PBEsol on HSE06 geometries predicts that a Si-site vacancy complexed with an O substitutional on C in 3C-carborundum (3C structure, spin-1/2 center with net charge -1 and roughly Cs symmetry) (remark: not a gapped ground state in this method) has a total carbon spin population of 1.20 electrons, a total oxygen spin population of 0.00 electrons and a total silicon spin population of -0.20 electrons.

rev-vdW-DF2//r²SCAN+rVV10 predicts that the reaction NMe3 → C3H8N* + H* (by C-H scission; NMe3 = trimethylamine) on pristine W(110) (A = 1.13 nm² per cell) (remark: not checked against measurements) has an E(adsorbed products) − E(separated reactants), with the surface annealed of -2.02 eV.